crystal  system  theory  remark  Ru–H bond length [Å]  Ru–O bond length [Å]  smallest bonded Ru–Ru distance [Å]  longest Ru–Ru bond length [Å]  distance from surface Ru to the bonded C atom of the adsorbate [Å]
Ru(0001)-p(2×2)-O (θ = 1/4, hcp sites)  surface Ru atom (bonded to H, O and 9 Ru, and to C of the adsorbate; 1.0 Å below the adsorbate-free surface's top heavy atom) beside the adsorbed product of the step Pt(MeCp)Me3 → C9H15Pt* + H* (Pt(MeCp)Me3 dissociates at a C-H bond of the ring's methyl), surface coverage 0.99 nm⁻²  r²SCAN+rVV10  the product may have lower forms  1.88  2.05  2.56  2.88  2.23